r2SCAN ΔSCF run on zinc-blende GaAs in F-43m, vacancy of As, charge +1, atom: As with 4 Ga at 2.40 to 2.49 Å, 4.0 Å from the defect (remark: such values missed their lab check; one k-point can split like atoms by about 0.3 eV) finished: As 3d core-level shift relative to the perfect crystal = 0.36 eV, initial-state As 3d binding-energy shift with respect to the pristine crystal = 0.39 eV, core-hole screening component of the arsenic 3d XPS chemical shift vs. the defect-free crystal = -0.03 eV
PBEsol ΔSCF on r2SCAN geometries run on diamond cubic Si in No. 227, As–vacancy pair (E center), charge +1, atom: As with 3 Si at 2.41 Å, part of the defect (remark: such values missed their lab check; one k-point can split like atoms by about 0.3 eV) finished: As 3d core-level binding energy shift relative to substitutional As on the Si site in charge state +1 = -0.95 eV
r2SCAN ΔSCF run on cubic BAs in No. 216, Sb-for-B substitution, charge +2, atom: As with 3 B at 2.05 Å and 1 Sb at 2.46 Å, 2.5 Å from the defect (remark: such values missed their lab check) finished: As 3d core-level shift relative to the perfect crystal = 1.28 eV, initial-state As 3d binding-energy shift with respect to the pristine crystal = 1.41 eV, core-hole screening component of the arsenic 3d XPS chemical shift vs. the defect-free crystal = -0.13 eV
PBEsol ΔSCF on HSE06 geometries run on Al2O3 on As-terminated In0.5Ga0.5As(001), As atom (bonded to 1 Al at 2.47 Å, 1 As at 2.55 Å, 1 Ga at 2.55 Å and 1 In at 2.75 Å; 2.5 Å from the defect's centre; 1.1 Å into the In0.5Ga0.5As from the interface) at an As dangling bond (backed by one Al, one Ga and one In) (charge +1; 0.9 Å into the In0.5Ga0.5As from the interface) in a stack (remark: atoms' shifts narrowly missed their lab check; one small model of the interface; the alloy is an ordered stand-in; atoms move off their sites; the defect has rebonded away from its first site) finished: ΔBE (As 3d, same atom, with defect minus without) = 1.10 eV, As 3d core-level shift in the initial-state approximation, with respect to the same atom in the absence of the defect = 1.27 eV, final-state contribution to the As 3d core-level shift relative to the same atom without the defect = -0.17 eV